First-principles data

| compound | space group | case | method | remark | result |
|---|---|---|---|---|---|
| O interstitial in amorphous In-Ga-Zn-O (In:Ga:Zn = 5:1:3) | - | at a site where it rests at charge 0 as a peroxide ion, with O bonded to In at 2.15 Å, In at 2.15 Å, Ga at 2.33 Å, and O bonded to Ga at 1.91 Å, In at 2.51 Å, Fermi level at the conduction band minimum, against ½O2 | DD-PBE0 | a learned potential made the glass; not checked against measurements, and a related check on crystals missed; a single hole may be bound too weakly; one site in one model | charged-state formation energy (q = -1) 0.08 eV |
| bare Ru(0001) | - | surface Ru atom (bonded to H and 9 Ru; level with the adsorbate-free surface's top heavy atom; one of 2 alike) beside the adsorbed product of the step Me* → CH2* + H* (earlier: Me is adsorbed alone), coverage 0.99 per nm² | r2SCAN+rVV10 | the product may have lower forms | length of the Ru–H bond 1.92 angstrom; length of the shortest ruthenium–ruthenium bond 2.58 angstrom; longest Ru–Ru bond length 2.72 angstrom |
| CH3* dissociation to CH2* + H* over the Ru/Si-terminated CsCl-type RuSi(110) slab | - | - | RPBE//rev-vdW-DF2 | not checked against measurements | reaction energy with each species adsorbed separately 0.71 eV |
| hydroxylated monoclinic HfO2(-111) surface (2.3 terminal OH/nm², 2.3 bridging OH/nm²) | - | Hf atom (in C9H17HfN2O3; bonded to 2 N and 5 C, and to 2 O of the surface) of the adsorbed product of the step O-Hf(C5H5)(NMe2)2* + O3 → O-Hf(C5H5)(NMe2)(NMeCH2-OOOH)* (earlier: HfCp(NMe2)3 binds at O-H and loses NMe2 as HNMe2), surface coverage 0.76 nm⁻² | PBEsol ΔSCF on r2SCAN+rVV10 geometries | its lab check passed, but had no case like this; its calibration, in a metal, may not carry over; the product may have lower forms; less sure for a transition metal in a compound | Hf 4f7/2 XPS peak position on a binding-energy scale zeroed at the adsorbate-free surface's vacuum level and calibrated with one measured line 20.89 eV |
| the gas-phase reaction SiF3(NHiPr) → SiF3 + NHiPr | - | - | ωB97M(2)//PBE0-D3(BJ) | not checked against measurements | bond dissociation enthalpy at 298 K 476.3 kJ/mol |
| TiO2 anatase | - | film with -1% equibiaxial strain in the (112) plane, C2/c symmetry, undistorted anatase axes ordered a ≤ b | PBEsol on r2SCAN+rVV10 geometries | not checked against measurements | mean Ti Born charge Z* parallel to a 6.57 e; average Ti Born charge Z* parallel to b 6.57 e; ⟨Z*cc⟩ of Ti 5.72 e; mean O Born charge Z* parallel to a -3.28 e; average O Born charge Z* parallel to b -3.28 e; ⟨Z*cc⟩ of O -2.86 e |
| amorphous Ga2O3 | - | H atom (neighbours Ga at 1.71 Å (which has 4 O), Ga at 1.92 Å (3 O), Ga at 2.02 Å (5 O); nearest O at 2.31 and 2.40 Å) at an O vacancy holding one H (charge 0; as H on metal; the missing O was bonded to 4 Ga; nearest metals Ga at 1.6 Å, Ga at 2.0 Å, Ga at 2.2 Å, Ga at 2.2 Å and Ga at 3.3 Å) | r2SCAN | a learned potential made the glass; it may ionize in a larger cell; this form is never the stable one in HSE06 | l = 0 component of the spin population in the atom's PAW augmentation sphere 0.022 electrons |
| bond scission of adsorbed CHCHC(CHC)CHCH that gives CHCHC(CHC)CHC* and H* on cobalt (0001) | - | - | rev-vdW-DF2 | not checked against measurements | reaction energy with each species adsorbed separately -0.01 eV |
| bare W(110) | - | MoCl5 adsorbed on a full inhibitor layer of trichloro(propyl)silane (bound by Si(nPr)Cl3 → SiC3H7* + 3 Cl*; 1.3 per nm²), 1.48 nm² cell | r2SCAN+rVV10 | not checked against measurements; the inhibitors move aside, over an unknown barrier | energy of molecular adsorption, with negative values meaning bound -3.59 eV |
| HfO2 on Si(001) | - | O atom (bonded to 3 Hf at 2.06 to 2.15 Å; 3.7 Å from the defect's centre; 2.6 Å into the amorphous HfO2 from the interface) at an O vacancy (charge 0; 4.2 Å into the amorphous HfO2 from the interface) in a stack | HSE06 ΔSCF | atoms' shifts narrowly missed their lab check; one small model of the interface | O 1s core-level shift relative to the same atom in the defect-free structure -0.10 eV |
| gaseous AsOI2 | - | name: diiodooxoarsenic | binary-encounter-Bethe (BEB) theory on Hartree-Fock orbitals with an ωB97M-V threshold | not checked against measurements | electron-impact total ionization cross section (TICS) at 10 eV 0.0737 Å²; electron-impact total ionization cross section (TICS) at 12 eV 1.07 Å²; electron-impact total ionization cross section (TICS) at 15 eV 3.57 Å²; electron-impact total ionization cross section (TICS) at 20 eV 7.09 Å²; electron-impact total ionization cross section (TICS) at 30 eV 11.3 Å²; electron-impact total ionization cross section (TICS) at 50 eV 14.0 Å² |
| regular O atom near the a-HfO2/a-InGa3Zn2O8 interface | - | 4.0 Å into the amorphous InGa3Zn2O8 from interface 2, total charge +1, reaction: O-H → H on another O, sought towards the channel's middle | HSE06 | one path at one site in one model; the products have a lower arrangement; not checked against measurements | reverse reaction barrier 0.21 eV; reaction energy 0.95 eV |
| In3AlAs4 | P-43m | La on In's site, an ordered alloy, in the growth that favours it most, with chemical potentials relative to the elements of -3.56 eV for La and -0.63 eV for In | r2SCAN+rVV10 with HSE06 band edges | not checked against measurements | formation energy E_f of the defect with charge 0 for a Fermi level at the top of the valence band 2.12 eV; ΔHf (EF = E_VBM + Eg/2) 2.12 eV |
| the reaction MoOCl* → MoCl* + O* on Mo/N-terminated β-Mo2N(001) | - | - | optB88-vdW//rev-vdW-DF2 | the same calculation in rev-vdW-DF2 missed its lab check | activation energy (Ea) relative to the adsorbed reactant state 1.72 eV |
| Ag diffusion along the Σ9 (221)[1-10] STGB in fcc Cu | - | - | PBEsol | the same calculation in r2SCAN missed its lab check | energy change on segregation from the lowest-energy site in bulk Cu (negative if energetically favourable) -0.22 eV |
| Pd2Si | P-62m | H trapped at a vacancy of Si, the lowest of the inequivalent Si sites | r2SCAN | not checked against measurements | log₁₀(N_vac/N_host) for a trapped H fraction of 0.5 at T = 100 °C -10.9; log₁₀(N_vac/N_host) for a trapped H fraction of 0.5 at T = 400 °C -6.2; log₁₀(N_vac/N_host) for a trapped H fraction of 0.5 at T = 800 °C -4.0 |